Computed values

Q: What does r2SCAN+rVV10 give for a shorted capacitor of tetragonal (P4mm) BaTiO3 (001) between Al(001) electrodes (17 cation planes thick, ending in BaO, fcc Al strained to fit the film, started as one domain, polarity named as it started, at the interface that the polarization points toward) (remark: not checked against measurements; the film split into two opposed domains, so its polarization and field are only means; an electrode reconstructed)?
A: The areal density of O(film)–Al(electrode) contacts is 6.4 per nm², the min. contact length (film O to electrode Al) is 1.78 Å, the mean contact distance between the film's oxygen and the electrode's aluminum atoms is 1.78 Å, the areal density of Ba(film)–Al(electrode) contacts is 31.8 per nm², the min. contact length (film Ba to electrode Al) is 3.32 Å and the mean contact distance between the film's barium and the electrode's aluminum atoms is 3.57 Å.